DFT results

| Compound | Space group | Case | Functional | Remark | Dislocation excess volume per unit length [Å³/Å] |
|---|---|---|---|---|---|
| Al | Fm$\bar{3}$m, no. 225 | 60° 1/2⟨110⟩ dislocation, dislocation with b = 1/2⟨110⟩ lying along ⟨110⟩ in the (111) slip plane, periodic dipole model, 24 Å between cores | DFT-PBEsol | not checked against measurements | 3.3 |